First-principles data

optB86b-vdW predicts that Lu3O4Br [#123] has a calculated lowest direct bandgap of 1.497 eV. DFT-PBEsol gives NbVW2 [#123] a product of resistivity and electron mean free path, averaged over directions of 6.466 10⁻¹⁶ Ω m², a basal-plane ρλ of 6.213 10⁻¹⁶ Ω m², a ρ0λ along c of 7.041 10⁻¹⁶ Ω m², a ν_VRH of 0.365, an aggregate compressional wave velocity VP of 5.055 km/s and a transverse sound velocity vt of the polycrystalline aggregate of 2.327 km/s. DFT-PBEsol gives CuYO2 [#12] a calculated band-gap energy of 2.62 eV. Experiment gives CuYO2 (phase not stated) an optical gap of 3.5 eV. hybrid DFT (HSE06) predicts that HgZn4Te5 [#160] (at 1 GPa) has a relative volume change of -2.062 %.